Calculated properties

α-Al2O3 (space group R-3c, #167), Ga_{Al}–V_{Al} center, charge -1, spin 1, about C1 symmetry, nucleus: Al with 6 O at 1.89 to 1.94 Å, part of the defect, 3.74 Å from the atom with the most spin by PBEsol on HSE06 geometries (remark: the isotropic part lacks core polarization) => isotropic component of the aluminum-27 hyperfine interaction -0.76 MHz, ²⁷Al anisotropic hyperfine constant b (A∥ = a + 2b) 0.22 MHz
wurtzite AlN (space group P63mc, #186), Zn_{Al}–V_{Al} center, charge 0, spin 1, about Cs symmetry, nucleus: Al with 4 N at 1.87 to 1.88 Å, 3.82 Å from the atom with the most spin, mean of 2 alike by DD-PBE0 on HSE06 geometries (remark: the ground state is unsure; may be spin-contaminated; the isotropic part lacks core polarization) => isotropic component of the aluminum-27 hyperfine interaction -14.0 MHz, ²⁷Al anisotropic hyperfine constant b (A∥ = a + 2b) 0.66 MHz